Within r2SCAN, the (100) surface of BaNiSnGe₂ (I4mm) (9.1 Å thin film) (remark: doubtful) is found to have a density of states within about 0.2 eV of the Fermi level of 0.411 states/eV per atom.